| compound | case | method | remark | long-range migration barrier from the deepest site (charge +2) [eV] |
|---|---|---|---|---|
| oxygen vacancy (V_O) in low-density amorphous InGaZnO4 (ρ = 4.75 g/cm³) | 168-atom sample no. 6 | HISS | a learned potential made the glass; not checked against measurements | 2.06 |